DFT results

compound, symmetry, system, functional, computed smallest direct gap [eV]
C34H28N4, No. 12, at p = 1.5 GPa, DFT (LDA), 0.820